{"formula": "sample 1 of the Si/amorphous Ti0.50Si0.50 junction with Si replaced by B at site 8 of the film (neighbour shell of 7 Ti and 1 Si)", "xc": "r2SCAN (VASP, relaxed, k points: 4)", "segregation energy from the bulk [eV]": -0.66, "shift of the electron barrier [eV]": 0.044, "volume added by the dopant [Å³]": -6.51}